Calculated properties

4H-SiC, Mg-Si pair (Mg<sub>Si</sub>–Si<sub>C</sub>), 4H polytype, charge +3, spin 1/2, on the quasi-cubic site of C and the quasi-cubic site of Si, about Cs symmetry, nucleus: Si with 3 C at 1.86 to 1.89 Å, 3.25 Å from the atom with the most spin / r2SCAN on HSE06 geometries / net spin on the atom (in its Voronoi cell) -0.029 electrons
monoclinic HfO2 in P21/c, Sr on Hf's site next to Zr on Hf's site, charge -1, spin 1/2, about C1 symmetry, nucleus: Hf with 7 O at 1.97 to 2.28 Å, 2.1 Å from the atom with the most spin / r2SCAN on HSE06 geometries / net spin on the atom (in its Voronoi cell) -0.011 electrons
GaN, Fe-N pair (Fe<sub>Ga</sub>–N<sub>i</sub>), charge -1, spin 3/2, about Cs symmetry, nucleus: Fe with 5 N at 1.91 to 2.10 Å, part of the defect and with the most spin / r2SCAN on HSE06 geometries / net spin on the atom (in its Voronoi cell) 2.856 electrons
antiferrodistortive TiSrO<sub>3</sub>, Mn-for-Ti substitution (Mn<sub>Ti</sub>), charge 0, spin 3/2, about C1 symmetry, nucleus: Mn with 6 O at 1.86 to 1.96 Å, part of the defect and with the most spin / PBEsol on HSE06 geometries (remark: some of the distortion may be the host's own; its structure isn't quite that of the measured centre) / net spin on the atom (in its Voronoi cell) 2.583 electrons
beta-Ga2O3 in C2/m, F on O's site next to Fe on Ga's site, charge 0, spin 2, on the O site with 3 Ga at a mean 1.91 Å and the Ga site with 6 O at a mean 2.00 Å, about C1 symmetry, nucleus: F with 2 Ga at 1.90 to 2.13 Å and 1 Fe at 2.26 Å, part of the defect, 2.26 Å from the atom with the most spin / PBEsol on HSE06 geometries / net spin on the atom (in its Voronoi cell) 0.036 electrons
ordered Hf<sub>0.5</sub>Zr<sub>0.5</sub>O<sub>2</sub> in Pc, Mg-Ti pair (Mg<sub>Hf</sub>–Ti<sub>Hf</sub>), polar orthorhombic phase, Hf and Zr in alternate (001) planes, charge -1, spin 1/2, about C1 symmetry, nucleus: Ti with 7 O at 1.78 to 2.57 Å, part of the defect, 3.8 Å from the atom with the most spin / r2SCAN on HSE06 geometries (remark: this charge is never the stable one) / net spin on the atom (in its Voronoi cell) -0.001 electrons
cassiterite (SnO<sub>2</sub>), N-Zn pair (N<sub>O</sub>–Zn<sub>Sn</sub>), charge +2, spin 1/2, about C1 symmetry, nucleus: Sn with 6 O at 2.03 to 2.30 Å, 3.34 Å from the atom with the most spin / DD-PBE0 on HSE06 geometries / net spin on the atom (in its Voronoi cell) 0.002 electrons
alpha-quartz SiO<sub>2</sub> in P3<sub>2</sub>21, Ga-P pair (Ga<sub>Si</sub>–P<sub>Si</sub>), charge +1, spin 1/2, about C1 symmetry, nucleus: P with 4 O at 1.50 to 1.54 Å, part of the defect, 4.32 Å from the atom with the most spin / hybrid DFT (HSE06) (remark: HSE06, which gave the structure, may spread the hole too far) / net spin on the atom (in its Voronoi cell) 0.000 electrons